Task: estimate the r²SCAN+rVV10 result for Fm-3m Au(100) on Fm-3m LuN(100) (remark: this method failed a lab check: work of separation).
Answer: work of separation 1.53 J/m²

Q: What does a dielectric-dependent hybrid + SOC give for LaGaO3/LaAl0.75Y0.25O3 on LaAl0.75Y0.25O3(001) (remark: this method failed a lab check: barrier for electrons)?
A: The electron barrier from the first layer into the second is 0.660 eV.

Task: estimate the r²SCAN+rVV10 with HSE06 band edges result for Fd-3m ZnGa₂O₄(110) on top of F-43m CdSe(110).
Answer: valence offset (film less substrate) -2.15 eV and conduction offset (film less substrate) 0.876 eV

Q: What does r²SCAN+rVV10 with HSE06 band edges give for Pnma Sb₂S₃(100) on top of P6₃/mmc BN(0001)?
A: The valence offset (film less substrate) is 1.00 eV and the conduction offset (film less substrate) is -2.73 eV.